formula; space group; theory; volumetric mass density [g/cm^3]; measured
CdCl2 (cadmium dichloride); P-31m, #162; r²SCAN+D4; 4.19; CdCl2 (C19, R-3m): density 4.047 g/cm³